Q: What does hybrid DFT (HSE06) give for YCu4Al2 (1 0 1) (space group I4/mmm) (film thickness 4.0 Å)?
A: The DOS near EF (about ±0.2 eV) is 0.355 states/eV per atom.

Q: What does DFT (r2SCAN) give for the (110) surface of LaYRhCu (space group F-43m) (4.9 Å film)?
A: The surface energy σ is 0.78 J/m^2.

Q: What does hybrid DFT (HSE06) give for a neutral gold interstitial in Sr2Au3Bi (space group Fmmm) (36-atom host supercell, chemical potentials taken from the elemental phases) (remark: doubtful: it includes the strain energy of another functional's geometry)?
A: The ΔEf is 1.03 eV.

Task: estimate the DFT (r2SCAN) result for Pd2Ni6N (1 1 1) (space group Fm-3m) (film thickness 16.9 Å).
Answer: ⟨dNN⟩ 2.027 Å, film thickness measured between the outermost atomic centers 15.02 Å and shortest interatomic distance 1.841 Å

Q: What does DFT (r2SCAN) give for Ta5Mo4Co (1 1 0) (space group P4/mmm) (film thickness 9.0 Å)?
A: The ⟨dNN⟩ is 2.658 Å, the film thickness measured between the outermost atomic centers is 6.822 Å and the shortest interatomic distance is 2.440 Å.

Task: estimate the DFT (PBEsol) result for substitutional calcium on the niobium site in A15 Nb3Au (on 1 of 24 sublattice sites).
Answer: DOS near EF (about ±0.4 eV) 1.078 states/eV per atom

Task: estimate the DFT (PBEsol) result for Au substituting for Ni in La2Ni2Ga (space group P4/mbm) (1 in 12).
Answer: DOS near EF (about ±0.4 eV) 0.704 states/eV per atom

Task: estimate the rev-vdW-DF2 result for neutral tellurium on the selenium site (site 3 of 8) in Hf4ZrSe8Te2 (space group P3m1) (supercell size: 45 atoms).
Answer: DOS near EF (about ±0.4 eV) 0.199 states/eV per atom

Task: estimate the DFT (PBEsol) result for a neutral Pt vacancy (site 2 of 5) in ScHf3Pt12 (space group P4/mmm) (32-atom cell, from the pure elements).
Answer: ΔEf 2.57 eV

Q: What does DFT (PBEsol) give for Ti3W3Al2 (10-10) (space group R32) (film thickness 8.2 Å)?
A: The DOS near EF (about ±0.2 eV) is 0.985 states/eV per atom.

Task: estimate the DFT (PBEsol) result for CsRbCdPb (space group Ama2).
Answer: mean atomic volume 43.5 Å³/atom

Task: estimate the HISS result for MnBi2GeS6 (space group R3) (remark: not the ground state).
Answer: calculated largest energy gap near the Fermi level 0.959 eV, calculated energy gap between occupied and unoccupied states 0.136 eV and highest spin magnetic moment among all atomic sites 4.296 μ_B

Task: estimate the DFT (PBEsol) result for CoCu3Al2 (space group C2/m).
Answer: DOS near EF (about ±0.4 eV) 0.579 states/eV per atom, spin polarization near the Fermi level -41.02 % and highest spin magnetic moment among all atomic sites 1.634 μ_B

Q: What does DFT (r2SCAN) give for Ca3PdIn3Ge2 (space group P-62m)?
A: The cell length a is 7.350 Å, the c is 4.421 Å, the D_calc is 5.752 g cm⁻³, the ⟨dNN⟩ is 2.914 Å and the shortest interatomic distance is 2.833 Å.

Q: What does DFT (PBEsol) give for Ir3Pt (1 1 0) (space group P4/mmm) (film thickness 7.7 Å)?
A: The work function is 5.68 eV.

Task: estimate the DFT (r2SCAN) result for YZr4N4 (0 0 1) (space group I4/m) (film thickness 6.8 Å).
Answer: DOS near EF (about ±0.2 eV) 0.352 states/eV per atom

Task: estimate the r2SCAN+SOC result for Ti4C2AsP (space group P-6m2).
Answer: formation energy -1.11 eV per atom

Task: estimate the DFT (PBEsol) result for Cl substituting for B in SrPt2B (space group P3212) (1 in 9).
Answer: substitution energy 0.66 eV

Task: estimate the mBEEF result for the neutral oxygen interstitial in Ta5Mo (space group P4/mmm) (supercell size: 24 atoms).
Answer: DOS near EF (about ±0.4 eV) 0.959 states/eV per atom

Task: estimate the BEEF-vdW result for the (1 0 0) face of silver indium sulfide (AgInS2) (space group Pmn2_1) (film thickness 8.2 Å).
Answer: IP 6.08 eV

Q: What does hybrid DFT (HSE06) give for CsRbAuP (space group Ama2)?
A: The formation energy is -0.47 eV per atom.

Q: What does DFT (r2SCAN) give for a neutral strontium vacancy (22-fold site) in Sr2ScO3F (space group P4/nmm) (supercell size: 28 atoms)?
A: The net magnetic moment of the simulation cell (spin only) is 2 μ_B and the highest spin magnetic moment among all atomic sites is 0.752 μ_B.

Q: What does DFT (r2SCAN) give for the (10-11) surface of PtCu6 (space group R-3) (12.9 Å film)?
A: The calculated band gap is 0.00 eV.

Q: What does HISS give for MgPtPd4 (1 0 0) (space group Cmmm) (film thickness 7.8 Å) (remark: doubtful: it includes the strain energy of another functional's geometry)?
A: The surface energy σ is 1.54 J/m^2.